Simulation summary

PBEsol on HSE06 geometries gives Ag<sub>Si</sub> in 4H-silicon carbide (4H polytype, charge -2, spin 1/2, on the hexagonal site of Si, about C1 symmetry, nucleus: Si with 4 C at 1.84 to 1.90 Å, 1.84 Å from the atom with the most spin) a ∫(ρ↑ − ρ↓) dV over the atom's Voronoi cell of 0.019 electrons.
HSE06 gives Sr<sub>Hf</sub>-Cu<sub>i</sub> in monoclinic hafnium oxide (charge +2, spin 1/2, about C1 symmetry, nucleus: Cu with 4 O at 1.81 to 1.83 Å and 2 Hf at 2.58 to 2.59 Å, part of the defect, 3.7 Å from the atom with the most spin) a ∫(ρ↑ − ρ↓) dV over the atom's Voronoi cell of 0.000 electrons.